Computed values

1. monoclinic HfO2: G₀W₀@r2SCAN, before the exciton calculated QP gap E_g (G₀W₀, no e–h interaction) 6.21 eV
2. InGaTeO6 (P321): G₀W₀@r2SCAN, before the exciton calculated QP gap E_g (G₀W₀, no e–h interaction) 3.70 eV